Relaxed structures from a DFT study of In on Hf's site next to Ta on Hf's site in HfO2 (P21/c)

They can include metastable forms, forms that only their symmetry keeps from distorting, and reference structures, such as a clean host or a free molecule. Many lattices were held, and may come from another functional. Learned potentials proposed many of the starting structures, and made any amorphous part.

A supercell with the defect (46 Hf, 1 In, 96 O and 1 Ta atoms, charge +1, net moment 1 μB), relaxed in HSE06:
144
Lattice="-4.2489 10.3633 -5.2169 4.2489 10.3633 5.2169 11.0918 -5.1816 -5.2374" pbc="T T T"
In 7.688 5.275 -8.898
O 6.184 6.52 -7.913
O 6.6 3.784 -7.699
O 6.659 9.025 -7.731
O 8.486 0.898 -7.054
O 8.491 11.227 -7.061
O 3.362 6.055 -7.04
O 8.611 6.058 -6.968
Hf 5.088 10.133 -6.76
Hf 5.072 4.965 -6.75
Hf 7.273 2.36 -6.321
Hf 7.306 7.549 -6.306
Hf 2.195 7.557 -6.313
O 9.047 3.53 -6.078
O 9.023 -1.704 -6.034
O 3.901 3.462 -6.015
O 3.907 8.648 -6.025
O -1.218 8.658 -6.002
O 9.013 8.651 -6.02
O 10.854 -3.873 -5.408
O 10.847 1.258 -5.351
O 10.83 6.372 -5.405
O 10.85 11.591 -5.35
O 5.742 1.258 -5.343
O 0.625 6.444 -5.34
O 5.738 6.43 -5.334
O 0.613 11.636 -5.326
O 5.734 11.609 -5.347
O 6.221 3.92 -5.108
O 1.102 9.112 -5.092
O 6.225 9.091 -5.123
O 8.062 1.731 -4.451
O 2.938 6.898 -4.431
O 8.04 6.9 -4.422
O -2.125 12.077 -4.426
O 2.923 12.087 -4.427
O 8.043 12.062 -4.446
Hf 9.782 -2.401 -4.151
Hf 9.74 13.16 -4.155
Hf 4.646 2.806 -4.137
Hf 9.771 2.802 -4.135
Hf -0.467 7.983 -4.142
Hf 4.653 7.982 -4.145
Hf 9.746 7.994 -4.144
Hf -0.342 13.223 -4.136
Hf 4.654 13.17 -4.148
Hf 6.888 0.214 -3.705
Hf 11.982 0.205 -3.711
Hf 1.761 5.406 -3.709
Hf 6.868 5.392 -3.699
Hf 11.99 5.392 -3.705
Hf 1.768 10.581 -3.691
Hf 6.864 10.573 -3.705
Hf 11.975 10.576 -3.717
Hf 6.873 15.761 -3.711
O 8.601 -0.877 -3.429
O 3.467 4.306 -3.41
O 8.59 4.304 -3.431
O -1.532 9.542 -3.356
O 3.463 9.478 -3.41
O 8.581 9.479 -3.413
O 3.485 14.682 -3.424
O 8.581 14.669 -3.423
O 10.423 6.513 -2.758
O 5.312 1.331 -2.728
O 10.425 1.333 -2.745
O 0.204 6.539 -2.727
O 5.306 6.515 -2.728
O 0.185 11.695 -2.709
O 5.303 11.693 -2.738
O 10.411 11.675 -2.738
O 5.308 16.884 -2.736
O 5.787 -1.328 -2.499
O 5.78 3.845 -2.503
O 10.9 3.84 -2.526
O 0.657 3.865 -2.518
O 5.78 9.027 -2.508
O 10.899 9.029 -2.512
O 0.688 14.218 -2.51
O 5.787 14.207 -2.509
O 0.64 9.074 -2.433
O 7.628 0.874 -1.831
O 7.616 6.05 -1.813
O 2.502 6.057 -1.821
O 12.727 6.059 -1.836
O 2.509 11.239 -1.817
O 7.614 11.238 -1.824
O 2.507 16.427 -1.808
O 2.49 0.884 -1.748
Hf 4.22 -0.215 -1.521
Hf -0.914 4.977 -1.53
Hf 4.216 4.971 -1.537
Hf 9.334 4.968 -1.543
Ta -0.909 10.134 -1.512
Hf 4.22 10.146 -1.532
Hf 9.327 10.145 -1.538
Hf -0.897 15.317 -1.521
Hf 4.225 15.333 -1.539
Hf 1.287 2.419 -1.153
Hf 6.458 2.372 -1.108
Hf 11.553 2.366 -1.104
Hf 1.336 7.546 -1.079
Hf 6.443 7.558 -1.095
Hf 11.56 7.561 -1.1
Hf 1.329 12.731 -1.09
Hf 6.439 12.737 -1.092
Hf 1.313 17.929 -1.08
O 3.05 3.471 -0.783
O 8.166 3.456 -0.822
O 13.247 3.466 -0.824
O 3.036 8.649 -0.795
O 8.154 8.651 -0.803
O 3.038 13.825 -0.82
O 4.877 6.447 -0.117
O 9.992 6.443 -0.134
O 4.871 11.621 -0.128
O 0.264 3.916 0.109
O 5.387 3.948 0.103
O 10.465 3.922 0.093
O 0.204 9.121 0.088
O 5.352 9.114 0.108
O 10.469 9.111 0.103
O 0.235 14.261 0.108
O 5.344 14.293 0.1
O 0.191 19.428 0.075
O 2.072 6.882 0.795
O 7.189 6.922 0.795
O 12.307 6.895 0.779
O 2.043 12.088 0.789
O 7.176 12.079 0.808
O 2.052 17.291 0.814
Hf 3.788 7.988 1.081
Hf 8.907 8.001 1.077
Hf 3.774 13.177 1.056
Hf 6.035 5.431 1.525
Hf 6.001 10.572 1.518
O 2.582 4.219 1.814
O 2.605 9.488 1.807
O 7.721 9.501 1.822
O 2.606 14.684 1.798
O 4.436 6.511 2.492
O 4.449 11.711 2.464
O 4.918 9.035 2.712
Hf 3.351 10.152 3.698
